Calculated properties

EAM (force field) run on tetragonal Ni4Pd3Fe (I4/mmm, No. 139) finished: modulus of rigidity (Hill average) = 48.19 GPa, Young's modulus (Voigt–Reuss–Hill average) = 130.5 GPa, single-crystal elastic constant C11 = 184.8 GPa, single-crystal elastic constant C12 = 127.8 GPa, single-crystal elastic constant C13 = 135.3 GPa, single-crystal elastic constant C33 = 177.4 GPa
SevenNet-0 (machine-learned potential) run on orthorhombic Sc3MgO (Cmcm, No. 63) (remark: doubtful: it relaxed to a cell whose proportions differ from the given one's by over 8%) finished: modulus of rigidity (Hill average) = 38.28 GPa, Young's modulus (Voigt–Reuss–Hill average) = 100.9 GPa, total energy with respect to the Pm-3m structure = 97.58 meV atom⁻¹, Hill-averaged Poisson ratio = 0.317, polycrystalline P-wave velocity = 6.636 km/s, shear sound speed (polycrystalline) = 3.433 km/s